ωB97X-D3(BJ) gives the product adduct in the gas-phase ligand-exchange reaction of Ir(CH3)F5 with Al(CH3)3 to give Ir(CH3)2F4 and Al(CH3)2F (quartet) an interatomic distance R(Ir-F) for the bond cleaved during the reaction of 3.90 angstrom, a Mayer bond index of the Ir-F bond that the reaction cleaves of 0.00, an interatomic distance R(Al-C) for the bond cleaved during the reaction of 3.54 angstrom, a Mayer bond index of the Al-C bond that the reaction cleaves of 0.00, a distance between the Ir and C atoms that become bonded in the reaction of 2.04 angstrom and a Mayer bond order (MBO) of the Ir–C bond created during the reaction of 1.04. ωB97X-D3(BJ) gives the transition state of the gas-phase ligand exchange IrF6 + In(CH3)3 → Ir(CH3)F5 + In(CH3)2F (quartet path, step 2 of 2) an interatomic distance R(Ir-F) for the bond cleaved during the reaction of 2.36 angstrom, a Mayer bond index of the Ir-F bond that the reaction cleaves of 0.23, an interatomic distance R(In-C) for the bond cleaved during the reaction of 4.45 angstrom, a Mayer bond index of the In-C bond that the reaction cleaves of 0.00, a distance between the Ir and C atoms that become bonded in the reaction of 2.63 angstrom and a Mayer bond order (MBO) of the Ir–C bond created during the reaction of 0.45.